Calculated properties

crystal & system & method & remark & energy relative to the wurtzite phase [meV per formula unit] \\
\hline
Ca/Hf co-substituted GaN in the layered hexagonal phase, kept flat, with cation-site fractions of 4.17% and 4.17%, respectively & relaxed lattice parameters and positions (zero stress), one Ga44Ca2Hf2N48 SQS, no configurational averaging & r2SCAN & not checked against measurements & 419.1 \\